Relaxed structures from a DFT study of the reaction Zn-O + H2O → Zn-OH + H-O of one molecule with one Zn-O bond in amorphous ZnSnO3

They can include metastable forms, forms that only their symmetry keeps from distorting, and reference structures, such as a clean host or a free molecule. Many lattices were held, and may come from another functional. Learned potentials proposed many of the starting structures, and made any amorphous part.

A cell of the film with the gas or its products, at a minimum along the reaction's path (2 H, 64 O, 21 Sn and 21 Zn atoms), relaxed in r2SCAN+rVV10:
108
Lattice="10.8357 0.1535 0.0463 0.1577 10.8303 0.1235 0.0515 0.1211 10.7823" pbc="T T T"
O 10.022 0.619 0.08
O 5.375 1.186 0.317
O 1.356 8.941 0.315
Sn 0.897 4.523 0.489
O 7.377 4.805 0.472
O 9.17 6.922 0.462
O 4.1 9.444 0.567
O 7.477 10.393 0.618
Sn 3.877 2.544 0.694
Zn 3.676 7.544 0.88
O 2.775 4.283 1.099
Zn 7.805 8.101 1.196
Zn 2.312 10.418 1.226
O 0.465 2.645 1.257
O 9.645 9.109 1.26
Sn 0.221 7.5 1.489
Sn 5.637 10.267 1.522
O 8.332 2.022 1.676
Zn 6.842 3.403 1.679
Zn 8.788 5.463 1.833
O 4.906 6.22 1.759
Sn 9.219 10.94 1.919
O 2.847 1.596 2.304
O 4.988 3.35 2.267
O 2.463 6.971 2.3
O 6.311 8.621 2.331
O 10.863 5.726 2.45
Sn 3.575 4.997 2.79
O 10.737 0.527 3.019
Sn 1 2.106 3.147
O 7.874 6.722 3.085
O 2.861 9.953 3.083
O 5.406 0.279 3.201
H 8.793 3.661 3.305
O 7.983 4.209 3.257
H 7.519 2.053 3.428
Sn 5.925 6.961 3.422
O 0.355 8.337 3.375
O 2.104 3.899 3.697
O 8.616 10.15 3.667
Sn 3.61 0.697 3.985
Sn 2.324 8.201 3.953
O 10.392 3.375 4.084
O 4.936 5.271 4.242
O 4.334 8.042 4.342
O 7.308 1.973 4.381
Sn 0.534 5.003 4.496
Zn 7.101 10.864 4.548
Zn 5.839 3.485 4.612
Sn 10.4 9.933 4.701
O 1.997 6.41 4.839
O 1.866 1.272 4.907
Zn 8.111 5.799 4.886
Zn 9.081 2.425 5.095
O 4.463 2.183 5.184
O 6.603 7.23 5.377
O 1.429 9.326 5.528
O 9.9 6.058 5.573
O 9.837 0.726 5.761
O 4.04 10.357 5.888
O 6.883 4.44 6.026
Sn 5.303 8.695 5.98
O 9.565 8.828 6.143
Zn 2.906 3.048 6.19
O 1.243 4.124 6.306
O 6.636 10.165 6.26
Zn 2.592 5.83 6.558
Zn 4.935 1.013 6.802
Zn 5.638 5.808 6.811
Sn 2.192 10.636 6.851
O 8.897 2.878 6.958
O 3.966 4.689 7.162
Sn 10.111 7.273 7.327
Zn 8.083 9.403 7.345
O 4.818 7.519 7.437
O 2.992 1.454 7.54
Sn 9.771 1.251 7.725
O 1.306 6.703 7.66
O 6.134 1.915 7.931
Sn 7.264 3.559 7.854
Zn 0.317 4.271 8.032
O 0.63 0.208 8.065
O 8.228 7.671 8.132
O 9.636 5.554 8.354
O 2.863 9.412 8.376
O 6.702 5.278 8.609
O 8.593 10.814 8.646
O 10.739 8.568 8.867
O 10.609 2.635 8.983
O 5.654 10.208 8.989
Zn 1.704 1.986 9.056
Zn 3.519 4.909 9.064
Zn 5.355 8.167 9.186
Sn 1.808 7.878 9.273
O 1.767 4.06 9.43
Sn 6.798 0.779 9.549
O 7.925 2.51 9.624
Zn 3.837 10.63 9.579
Sn 8.205 6.262 9.675
O 3.605 6.991 9.797
O 4.771 3.903 10.135
Zn 10.323 9.869 10.124
O 6.577 7.371 10.419
O 2.747 1.204 10.496
O 1.059 6.551 10.727
Sn 9.592 2.679 10.817
Zn 5.648 5.538 10.806
O 9.852 4.613 10.866
